When monoclinic Ca9Ge2S8 in P2 is calculated with r2SCAN meta-GGA, the bulk modulus is 49 GPa.
We ran r2SCAN meta-GGA on orthorhombic CaRhAl in Pnma and found that its bulk modulus is 83 GPa.
When Sc4Zr2Cu8Be12Zn3 in C2/m is calculated with r2SCAN meta-GGA, the bulk modulus is 121 GPa.
When Cs16Rb8La8H4OF42 in P1 is calculated with r2SCAN meta-GGA, the bulk modulus is 23 GPa.
We ran r2SCAN meta-GGA on β-AuCd and found that its bulk modulus is 107 GPa.
When triclinic Ni17Rh2O20 in P1 is calculated with r2SCAN+U, the bulk modulus is 203 GPa.
When monoclinic Na3LuBi2Te6 in C2/m is calculated with r2SCAN+rVV10, the bulk modulus is 33 GPa.
We ran r2SCAN meta-GGA on triclinic Ag7ZnGa7MoTe4S12 in P1 and found that its bulk modulus is 56 GPa.
When orthorhombic ordered BaHf0.5Zr0.5N2 in Pmma is calculated with r2SCAN meta-GGA, the bulk modulus is 110 GPa.
We ran r2SCAN meta-GGA on hexagonal Ni9Cu3Ge4Si2 in P-62m and found that its bulk modulus is 184 GPa.
When NbRuAs in Pnma is calculated with r2SCAN meta-GGA, the bulk modulus is 237 GPa.
When cubic RaTaO3 in Pm-3m is calculated with r2SCAN+rVV10, the bulk modulus is 197 GPa.
We ran r2SCAN meta-GGA on Ca6La14BeSn7O42 in R3 and found that its bulk modulus is 110 GPa.
When cubic Nb24O25 in Pm-3m is calculated with r2SCAN meta-GGA, the bulk modulus is 255 GPa.
We ran r2SCAN+rVV10 on NaSr6Ni8Ir2Zn3Si2 in P-3m1 and found that its bulk modulus is 46 GPa.
We ran r2SCAN meta-GGA on cubic Zr16Au17In15 in I-43m and found that its bulk modulus is 119 GPa.
We ran r2SCAN meta-GGA on L12 VIr3 and found that its bulk modulus is 349 GPa.
When VCrB3 in Cmcm is calculated with r2SCAN meta-GGA, the bulk modulus is 259 GPa.
When In3Al7Sb10 in Cm is calculated with r2SCAN+rVV10, the bulk modulus is 54 GPa.
We ran r2SCAN meta-GGA on cubic ordered Na0.75Li0.25F in Pm-3m and found that its bulk modulus is 58 GPa.
When monoclinic Sc2AlN in C2/c is calculated with r2SCAN meta-GGA, the bulk modulus is 110 GPa.
When rhombohedral CaGa2N2 in R-3m is calculated with r2SCAN meta-GGA, the bulk modulus is 135 GPa.
We ran r2SCAN meta-GGA on orthorhombic Sc4Se2S in Cmmm and found that its bulk modulus is 78 GPa.
When tetragonal Ir19Al17Si25 in I-4m2 is calculated with r2SCAN meta-GGA, the bulk modulus is 184 GPa.